Task: estimate the r2SCAN+rVV10 result for the band of the Si-O stretch of O bonded to Mo and Si (mixed with the Mo-O stretch of O bonded to Mo and Si; one mode per cell) at the reacting site after the step O-H* + MoO2Cl2 → O-MoO2Cl* + HCl on Si(100)-(2×1), with one OH and one H on each dimer, and every OH on the same side of the row (1.2 nm² cell) (remark: the product may have lower forms).
Answer: mean length of the stretching bonds 1.683 Å, Cartesian force constant between the bond's two atoms (along the bond) 17.4 eV/Å² and share of the named motion in the band 49 %

Task: estimate the B3LYP-D4/C-PCM result for the hydrolytic transition state of the Ge-Si bond of cluster GeH₂F-SiH₃ (SiGe model) in water (3 further explicit waters, in pure water, direct path with no adduct; at this point: Ge-O forms, Ge-Si breaks and 3 H transfers).
Answer: Ge-Si distance (bond to the leaving group) 3.188 Å, magnitude of the imaginary frequency 89 cm-1, Ge-O distance (forming bond) 1.816 Å and angle between the forming bond and the bond to the leaving group 90 degrees

Task: estimate the r²SCAN result for a Cd-on-N substitution in cubic HfN (Fm3̄m, No. 225).
Answer: Bader charge of Cd -1.48 e, magnetic moment of Cd 0 μB, relaxation volume 19.1 Å³ and shortest Cd-Hf distance 2.50 Å

Q: What does r2SCAN+rVV10//rev-vdW-DF2 give for (CH₃)₂NNH₂ coadsorbed with acac on Mo(110) (acac preadsorbed at 2.3 nm⁻²) (1.75 nm² cell, acac: acetylacetonate) (remark: the same calculation in rev-vdW-DF2 missed its lab check on clean surfaces; the layer has a lower arrangement that the search missed; the clean surface's cell may differ in width)?
A: The change in adsorption energy from the clean surface (positive if weaker) is 0.59 eV.

Q: What does r2SCAN+rVV10 give for Hf(NMe2)4 adsorbed on fluorinated rutile GeO2(110), with 5.6 terminal F and 5.6 bridging F per nm² (coverage 0.93 per nm², intact) (remark: the gap nearly closes, so it's sensitive to the cell and method; a lower structure may have been missed)?
A: The shortest bond from adsorbate Hf to surface F is 2.18 Å and the largest change in Hf-N bond length on adsorption is 0.329 Å.

Task: estimate the r²SCAN result for B on C's site next to a vacancy of Si in 4H-SiC (P63mc) (on the hexagonal site of C and the quasi-cubic site of Si, net spin 1 μB at charge -2 and 0 μB at charge -3) (remark: the same atoms are lower as another defect).
Answer: mass-weighted displacement ΔQ between the charge states (-2/-3) 0.63 amu^½ Å and largest displacement of an atom between the charge states (-2/-3) 0.06 Å

Task: estimate the r2SCAN+rVV10 result for polar o-phase HfO₂ (Pca21, No. 29) with Se at an anion-site fraction of 6.25% (fully relaxed Hf₃₂O₆₀Se₄ supercell, single-domain, x_1 along the long axis and x_3 along P, with P referenced to fluorite) (remark: not checked against measurements).
Answer: elastic constant C11 348 GPa, elastic constant C22 314 GPa, elastic constant C33 323 GPa, elastic constant C23 134 GPa, elastic constant C13 110 GPa and elastic constant C12 189 GPa

Q: What does PBEsol ΔSCF on r2SCAN geometries give for a F-on-O substitution neighboring a K-on-Sn substitution in tetragonal SnO (charge 0, atom: F with 3 Sn at 2.31 to 2.37 Å, 1 K at 2.53 Å and 4 O at 2.61 to 2.83 Å, part of the defect) (remark: such values missed their lab check, which had only other elements)?
A: The core-level F 1s binding-energy shift (relative to F on O's site at charge +1) is -0.41 eV.

Q: What does PBEsol on r2SCAN+rVV10 geometries give for a shorted capacitor of polar (Pca21) ZrO2 (001) between Ti-ended TiN(111) electrodes (8 cation planes thick, rock-salt TiN strained to fit the film, abrupt single-domain model, polarization counted from cubic fluorite, with 1/2 N added for each outermost cation at its top interface, polarized toward the top interface) (remark: not checked against measurements; a band edge is near the Fermi level in r2SCAN+rVV10, so carriers may spill into the film in the reference capacitor; electrons in the film probably pin an interface's barrier in the reference capacitor)?
A: The shift of the top interface's electron barrier from the stoichiometric interface's is 0.16 eV.

Task: estimate the PBEsol on HSE06 geometries result for an O vacancy with added 2 H (charge +2; 2.4 Å into the β-Ga2O3 from the interface; nearest its centre are Ga at 1.4 Å, H at 1.5 Å and O at 1.7 Å) in a stack of amorphous Al₂O₃ on (2̄01) β-Ga₂O₃ (remark: atoms' shifts narrowly missed their lab check; one small model of the interface; the glass has partly ordered).
Answer: initial-state O 1s binding-energy shift caused by the defect (one atom 2.8 Å from the defect's centre) 0.81 eV, initial-state O 1s binding-energy shift caused by the defect (one atom 3.3 Å from the defect's centre) 0.62 eV, initial-state O 1s binding-energy shift caused by the defect (one atom 3.4 Å from the defect's centre) 0.60 eV, initial-state O 1s binding-energy shift caused by the defect (one atom 3.6 Å from the defect's centre) 0.54 eV, initial-state O 1s binding-energy shift caused by the defect (one atom 3.7 Å from the defect's centre) 2.14 eV and initial-state O 1s binding-energy shift caused by the defect (mean over 3 atoms 4.0 Å from the defect's centre) 0.56 eV

Q: What does r2SCAN+rVV10 give for Ga adatom on free-standing 1H-MoSe₂ monolayer with a Mo monovacancy (remark: not checked against measurements; the atom falls into the opening, which then holds it; leaving the opening costs more)?
A: The barrier to pass through the sheet from where it lands is 0.00 eV.

Q: What does RPBE on r2SCAN geometries give for W-site Be in amorphous Ta₄₀W₃₅Si₂₅ (averaged over the different sites) (remark: not checked against measurements; a learned potential made the glass; only 1 site gave a value; sites were chosen for an easy hop of the host's atom)?
A: The binding energy to a neighbouring W vacancy (positive if they attract) is 0.34 eV, the barrier to hop into a neighbouring W vacancy is 1.96 eV and the activation energy of the vacancy hop relative to W's own (barrier difference less binding) is -0.97 eV.

Q: What does LDA on r2SCAN+rVV10 geometries give for a shorted metal/Al₀.₈₆Sc₀.₁₄N/metal structure ((0001)-oriented wurtzite film, Ti(0001) electrodes) (t = 8 cation layers, cation-ordered alloy (minority species in zigzag chains), Ti (hcp) strained to lattice-match the film, monodomain state) (remark: the same calculation in r2SCAN+rVV10 missed its lab check; an interface reacted; includes any change in the interface's bonding)?
A: The change in the electron barrier on polarization switching (pointing away from the electrode minus toward it) is -0.97 eV.

Q: What does r2SCAN+rVV10 on rescaled rev-vdW-DF2 geometries give for atomic S on the Ru(10-11) surface (1.5 S atoms/nm², most stable site) (remark: the same calculation in rev-vdW-DF2 missed its lab check on pure metals)?
A: The adsorption energy (S taken from gaseous H2S minus H2, negative if exothermic) is -3.24 eV.

Task: estimate the HSE result for a Hf-on-Si substitution neighboring a Mg-on-Si substitution in α-quartz SiO₂ (P3₂21, No. 154) (charge -1, spin 1/2, about C1 symmetry, nucleus: Si with 4 O at 1.58 to 1.62 Å, 4.99 Å from the atom with the most spin) (remark: HSE06, which gave the structure, may spread the hole too far; the isotropic part lacks core polarization).
Answer: isotropic ²⁹Si hyperfine coupling a -0.64 MHz and axial ²⁹Si hyperfine coupling b (A∥ = a + 2b) -0.23 MHz

Q: What does RPBE on rescaled r2SCAN geometries give for an extra O atom in amorphous Ni60Nb40 (mean over cells, most stable site half filled in equilibrium with ideal triplet O2 gas) (remark: not checked against measurements; a most stable site has a host atom moved to another place, and a lower one may have been missed; a learned potential made the glass)?
A: The log10 of the gas pressure in bar (25 °C) is -88.6, the log10 of the gas pressure in bar (100 °C) is -68.9 and the log10 of the gas pressure in bar (400 °C) is -34.2.